Simulation summary

CaAg6O8 (space group Pm-3)
functional: r2SCAN
energy of formation: -0.57 eV per atom